| Compound | Symmetry | System | Functional | Remark | Result |
|---|---|---|---|---|---|
| Y2Zr2O7 | C2/m, no. 12 | nitrogen replacing oxygen (4-fold site), 1/21 substitution | DD-RSH-CAM | - | calculated energy gap between occupied and unoccupied states 4.280 eV; cell spin magnetic moment 1 μB; highest spin magnetic moment among all atomic sites 0.742 μB |
| (1 0 0)-oriented HfRh2Al5 surface | I4/mmm, no. 139 | 10.1 Å thin film | HSE06 | - | calculated band gap 0.00 eV |
| (1 0 0)-oriented Sr3Ga4 surface | Immm, no. 71 | 8.6 Å thin film | HSE06 | - | work function Φ 2.98 eV |
| (10-10)-oriented La3IrPd2Sn3 surface | P-62m, no. 189 | 19.6 Å thin film | r2SCAN | - | E_surf 1.08 J m-2 |
| CrFe5Ni6 | C2/m, no. 12 | neutral nickel antisite on the iron site (next to 4 Fe and 8 Ni), 24 atoms per supercell | PBEsol | doubtful | DOS near E_F (about ±0.4 eV) 0.979 states/eV per atom; spin polarisation of the electronic states near the Fermi level -31.75 %; cell spin magnetic moment 24.85 μB; highest spin magnetic moment among all atomic sites 2.543 μB |
| ordered Sn0.5Si3.5C | Cm, no. 8 | - | rev-vdW-DF2 | - | DOS near E_F (about ±0.4 eV) 0.046 states/eV per atom |
| YCu2Ga2 | P4/nmm, no. 129 | - | HSE06 | doubtful: it includes the strain energy of another functional's geometry | formation enthalpy -0.48 eV per atom |
| ScTiCu4Al2 | I41/amd | - | r2SCAN | - | formation enthalpy -0.41 eV per atom |